Within r²SCAN+rVV10, the (001) surface of tetragonal AgAu₂NbTe₄ (space group P-42m) (remark: may be polar) is found to have a surface energy γ of 0.51 J/m^2. Within r2SCAN, the (001) surface of BaNi8Al10 (space group P4/mmm) (no spin) is found to have a surface energy γ of 0.63 J/m^2. Within r²SCAN+rVV10, the (211) surface of tetragonal GeIn₂P₄Zn (space group I-42m) is found to have a surface energy γ of 0.95 J/m^2. Within r2SCAN, the (013) surface of orthorhombic O₅Sc₃Tl (space group Pnma) is found to have a surface energy γ of 0.78 J/m^2. Within r²SCAN+rVV10, the (010) surface of Al2O2(CN2) (space group Cmc21) is found to have a surface energy γ of 0.94 J/m^2. Within r2SCAN, the (12-30) surface of Tl6Si2O7 (space group P-3) is found to have a surface energy γ of 0.21 J/m^2. Within r2SCAN, the (111) surface of orthorhombic As₃Ni₂RhY₃ (space group Cmcm) (NM calculation) is found to have a surface energy γ of 1.42 J/m^2. The (11-1) surface of Ba2V2O7 (space group C2/m) was studied in r2SCAN, where its surface energy γ equals 0.47 J/m^2. Within r2SCAN, the (10-1) surface of triclinic Ga₅Hg₄KS₆Se₆ (space group P1) is found to have a surface energy γ of 0.35 J/m^2. The (101) surface of Sc2Zr5S13 (space group P-1) was studied in r²SCAN+rVV10, where its surface energy γ equals 0.53 J/m^2. The (0001) surface of Zr11N12 (space group P-3m1) was studied in PBEsol, where its surface energy γ equals 0.39 J/m^2. Within r²SCAN+rVV10, the (011) surface of cryolite-type sodium hexafluoroscandate is found to have a surface energy γ of 0.60 J/m^2. Within r2SCAN, the (111) surface of monoclinic Ca₂HfO₆Si (space group P2₁/c) is found to have a surface energy γ of 1.48 J/m^2. Within r2SCAN, the (100) surface of orthorhombic Ba₆Cu₆La₃O₂₅Ta₃ (space group Pmm2) is found to have a surface energy γ of 1.25 J/m^2. Within r²SCAN+rVV10, the (100) surface of Na3O(N3) (space group P4/mbm) is found to have a surface energy γ of 0.47 J/m^2. The (131) surface of orthorhombic ZnF₂·H₂O (space group Cmcm) was studied in r2SCAN, where its surface energy γ equals 0.38 J/m^2.